PBEsol gives cubic CoLa$_3$Sb (Pm-3m) a K$_0$ of 56 GPa.
PET-OMAD-S (machine-learned potential) predicts that cubic LaMgRh$_4$ (F-43m) has a K$_0$ of 150 GPa.
PBEsol predicts that orthorhombic AgV$_5$ (Cmmm) has a K$_0$ of 184 GPa.
PBEsol predicts that CuCdInS3 (Cm) has a K$_0$ of 70 GPa.
PET-OMAD-S (machine-learned potential) predicts that rhombohedral Ge$_3$Si$_3$Sn$_4$ (R3m) has a K$_0$ of 56 GPa.
rVV10 predicts that Ge2O3 (R-3) has a K$_0$ of 49 GPa.
PBEsol gives tetragonal IrNb$_2$Rh (P4/mmm) a K$_0$ of 261 GPa.
PBEsol gives monoclinic AlAsIn$_3$Sb$_3$ (Cm) a K$_0$ of 48 GPa.
r²SCAN predicts that hexagonal AuPSr (P-6m2) has a K$_0$ of 72 GPa.
PBEsol predicts that Co2AlGe2 (P-3m1) has a K$_0$ of 157 GPa.
HSE06 predicts that tetragonal BaLa$_3$Zn$_2$ (P4mm) has a K$_0$ of 28 GPa.
PBEsol gives hexagonal C$_2$Lu$_4$PSn (P-6m2) a K$_0$ of 96 GPa.
HSE06 predicts that tetragonal AuIn$_2$Pd (P4/mmm) has a K$_0$ of 105 GPa.
PET-OMat-S (machine-learned potential) gives tetragonal FePd$_5$Pt$_2$ (I4/mmm) a K$_0$ of 149 GPa.
PET-OMAD-S (machine-learned potential) gives monoclinic ClN$_2$Sr$_2$ (C2/c) a K$_0$ of 46 GPa.
PBEsol predicts that wurtzite gallium(III) antimonide has a K$_0$ of 51 GPa. In experiments on GaSb (F-43m), the bulk modulus is 56.5 GPa.
SevenNet-0 (machine-learned potential) predicts that Ti2VAu (P4/mmm) has a K$_0$ of 124 GPa.
PBEsol gives HgMgZnS3 (Cm) a K$_0$ of 63 GPa.
PBEsol gives rhombohedral Nb$_3$Ta$_4$ (R-3m) a K$_0$ of 197 GPa.
PBEsol gives rhombohedral Ba$_2$Ca$_3$Ge (R-3m) a K$_0$ of 19 GPa.
HSE06+D3(BJ) gives CuNCO (Cmcm) a K$_0$ of 24 GPa.
Stillinger-Weber (force field) gives HgZn3Te4 (Pmm2) a K$_0$ of 50 GPa.
PET-MAD-S 1.6 (machine-learned potential) predicts that cubic Al$_3$GaGe$_4$Pt$_4$ (P-43m) has a K$_0$ of 118 GPa.
PET-OMat-S (machine-learned potential) predicts that tetragonal Ga$_4$LaTi$_2$ (I4/mmm) has a K$_0$ of 82 GPa.